DFT results

With r²SCAN with HSE06 band edges, we obtain for Mg on Tm's site in Tm3B5O12 (Pmna) (site 8i at 0.14 -0.0 0.31, in the growth that favours it most) (remark: further charges may be stable) a formation energy with the Fermi level at midgap of -0.88 eV.

Calculations on Cl on O's site in Ruddlesden–Popper Sr3Ti2O7 (I4/mmm) (site 4e at 0 0 0.31, in the growth that favours it most) with r²SCAN with HSE06 band edges (remark: further charges may be stable) yield a formation energy with the Fermi level at midgap of -0.80 eV.

With r²SCAN with HSE06 band edges, we obtain for O on the F site in CaFNSr (R3m) (in the growth environment that most promotes this defect) (remark: further charges may be stable) a formation energy with the Fermi level at midgap of 0.44 eV.

Calculations on antisite Ag on the Ba sublattice in AgBaFTe (P4/nmm) (in the growth environment that most promotes this defect) with r²SCAN+rVV10 with HSE06 band edges yield a formation energy with the Fermi level at midgap of 0.31 eV.

Calculations on H on the O site in bixbyite In2O3 (Ia-3) (in the growth environment that most promotes this defect) with r²SCAN with HSE06 band edges (remark: further charges may be stable) yield a formation energy with the Fermi level at midgap of -0.13 eV.

With r²SCAN with HSE06 band edges, we obtain for vanadium on the Nb site in InNbO4 (P2/c) (in the growth environment that most promotes this defect) a formation energy with the Fermi level at midgap of 0.51 eV.

Calculations on an Al interstitial in chalcopyrite AlGaP2 (in the growth environment that most promotes this defect) with r²SCAN with HSE06 band edges yield a formation energy with the Fermi level at midgap of 2.98 eV.

With r²SCAN with HSE06 band edges, we obtain for Mn on the Sc site in N3ScY2 (P-3m1) (in the growth environment that most promotes this defect) (remark: further charges may be stable) a formation energy with the Fermi level at midgap of 0.76 eV.

With r²SCAN with HSE06 band edges, we obtain for F on the O site in columbite-type MgNb2O6 (8d site (0.08, 0.12, 0.59), growth conditions most favorable to the defect) a formation energy with the Fermi level at midgap of -0.76 eV.

Calculations on Al on the Ge site in BeGe2N4Zn (I-4) (defect at 2d (0, 0.5, 0.75), referenced to the host's decomposition phases) with r²SCAN with HSE06 band edges (remark: further charges may be stable) yield a formation energy with the Fermi level at midgap of 0.73 eV.

With r²SCAN with HSE06 band edges, we obtain for a K interstitial in KO3P (P21/c) (in the growth environment that most promotes this defect) (remark: further charges may be stable) a formation energy with the Fermi level at midgap of 0.83 eV.

With r²SCAN with HSE06 band edges, we obtain for Gd on the Ba site in BaP10Si7 (P1) (in the growth environment that most promotes this defect) (remark: further charges may be stable) a formation energy with the Fermi level at midgap of 0.97 eV.

Calculations on the Ga vacancy in Ga2O4Sr (P21/c) (lattice site 4e (0.35, 0.14, 0.57), growth environment where the defect forms most readily) with r²SCAN with HSE06 band edges (remark: further charges may be stable) yield a formation energy with the Fermi level at midgap of 4.20 eV.

Calculations on N on the O site in OSeTh (P4/nmm) (in the growth environment that most promotes this defect) with r²SCAN with HSE06 band edges yield a formation energy with the Fermi level at midgap of 0.17 eV.

With r²SCAN with HSE06 band edges, we obtain for La on the Ba site in hexagonal perovskite Ba5O15Ta4 (2d position, fractional coordinates 1/3, 2/3, 0.21, growth conditions that best promote this defect) (remark: further charges may be stable) a formation energy with the Fermi level at midgap of -1.63 eV.

Calculations on Hf on Zr's site in monoclinic ZrO2 (P21/c) (in the growth that favours it most) with r²SCAN with HSE06 band edges (remark: further charges may be stable) yield a formation energy with the Fermi level at midgap of 0.01 eV.